First-principles data

NiPS3 in C2/m, for T = 300 K / r2SCAN+rVV10 / lattice thermal conductivity 9.3 W m-1 K-1 / lattice contribution to thermal conductivity in the isotopically pure limit 9.4 W m-1 K-1 / lattice thermal conductivity of a polycrystal with 100 nm grains 5.5 W m-1 K-1 / thermal diffusivity due to phonons 4.9 mm²/s / ρc_v 1.90 MJ/(m³ K) / heat-capacity-weighted anharmonic linewidth-to-frequency ratio in percent 1.0